Simulation summary

crystal	space group	system	method	remark	result
iron cobalt germanide (FeCo3Ge)	#63	-	r2SCAN+rVV10	-	density of states within about 0.2 eV of the Fermi level 0.533 states/eV per atom; spin polarisation near the Fermi level -37.30 %; largest spin moment on one atom 3.045 μB
cesium uranium gold selenide (CsUAuSe3)	#63	(110) face, t_film = 8.0 Å	r2SCAN+SOC	-	net magnetic moment 0.3 μB per atom
VCo7 intermetallic	#225	neutral Co vacancy (next to 10 Co and 2 V), periodic cell with 32 atoms	DFT (r2SCAN)	doubtful	mean outward shift of the defect site's first shell of neighbours -0.022 Å; largest shift of a host atom 0.105 Å
magnesium tin oxide (MgSnO2)	#25	Ge on the Sn site (site 1 of 2), 1 out of 6	hybrid DFT (HSE06)	-	computed widest gap near the Fermi level 1.991 eV; computed gap between filled and empty levels 1.991 eV
francium telluride (Fr2Te3)	#36	-	DFT (r2SCAN)	-	hole mass (harmonic mean over directions) 1.423 m_e
TaNbVW9 intermetallic	#44	-	r2SCAN+SOC	-	density of states within about 0.4 eV of the Fermi level 0.399 states/eV per atom; energy of mixing from NbV2W9 and Ta2NbW9 in the Immm structure 3.418 meV/atom
indium gallium phosphide (In3GaP4)	#24	neutral P antisite on the In site (site 2 of 3), supercell size: 32 atoms, reference: pure elements	DFT (PBEsol)	-	formation energy 2.2 eV
chalcopyrite CdGeAs2	-	Pd on the Ge site, 1 out of 8	DFT (r2SCAN)	-	computed gap between filled and empty levels 0.000 eV
V3IrRh intermetallic	#65	-	MS-PBEl	-	density of states within about 0.4 eV of the Fermi level 0.984 states/eV per atom
TaVO5	Pnma	-	TPSS	doubtful: it includes the strain energy of another functional's geometry	formation energy -2.6 eV per atom
Hf3Zr2Se7Te3	#156	S on the Se site (site 6 of 7), 1 out of 21	rev-vdW-DF2	-	density of states within about 0.4 eV of the Fermi level 0.219 states/eV per atom
PbRu2O6	P-31m	(11-20) surface, 10.5 Å film	DFT (r2SCAN)	-	work function 5.5 eV
Hf3ZrS7Te	#6	-	r2SCAN+D3(BJ)	doubtful: the average over energy may be far from the value at the Fermi level itself, and can even change the other way	density of states within about 0.4 eV of the Fermi level 0.119 states/eV per atom
SrTeO4	Pbcn	(001) surface, 7.6 Å film	hybrid DFT (HSE06)	-	computed smallest direct gap 4.053 eV
RuRh2Al3	P4/mmm	neutral Ru-on-Al antisite (14-fold site), 24-atom cell, from the pure elements	r2SCAN+SOC	-	formation energy 3.2 eV
W2SnS4Se2	-	Cl on the Se site (next to 1 Sn and 2 W) in a sheet, 16.7% Cl substitution	DFT-LDA	doubtful	work function 5.2 eV